Computed values

r²SCAN run on antimony in place of an zirconium atom in amorphous Cu50Zr50, averaged over sites (remark: a learned potential made the glass) finished: electrons lost by Sb according to Bader charge analysis = -0.80 e, Sb Bader volume = 25.7 Å^3, on-site magnetic moment of Sb = 0 μB, nearest-neighbor distance of Sb = 2.71 angstrom
r²SCAN run on antimony in place of an tungsten atom in amorphous W64B20N16, averaged over sites (remark: a learned potential made the glass) finished: electrons lost by Sb according to Bader charge analysis = 0.21 e, Sb Bader volume = 16.8 Å^3, on-site magnetic moment of Sb = 0 μB, nearest-neighbor distance of Sb = 2.33 angstrom
r²SCAN run on Os [#194], antimony diffusion via vacancies, occupying the Os lattice site, associated with a missing Os atom finished: Q_Bader(Sb), lowest-energy state = 0.63 e, local magnetic moment on Sb in the most stable configuration = 0 μB, ground-state relaxation volume = 1.0 Å^3, shortest Sb-Os distance in the lowest-energy state = 2.67 angstrom
r²SCAN run on V2N [#162], antimony diffusion via vacancies, occupying the V lattice site, associated with a missing V atom finished: q_Bader(Sb) at the transition state = -0.04 e, magnetic moment of Sb at the transition state = 0 μB, saddle-point relaxation volume = 8.7 Å^3, closest Sb-N contact in the saddle-point configuration = 2.24 angstrom, closest Sb-V contact in the saddle-point configuration = 2.73 angstrom